Crystal & System & Theory & Remark & Result \\
\hline
oxygen vacancy in amorphous In–Ga–Zn–O (In:Ga:Zn = 1:1:4) & 156-atom supercell, sample 2, E$_{F}$ at the CBM, referenced to ½O$_{2}$ & HISS & a learned potential made the glass; not checked against measurements; corrected for the glass's own relaxation & formation energy at the most stable site (charge +2) 2.69 eV \\
H_i defect in amorphous In-Ga-Zn oxide, cation ratio In:Ga:Zn = 4:1:1 & 174-atom supercell, sample 5, E$_{F}$ at the CBM, referenced to ½H$_{2}$ & HSE06 (relaxed in HSE06) & a learned potential made the glass; not checked against measurements; corrected for the glass's own relaxation & formation energy at the most stable site (charge +1) -1.23 eV \\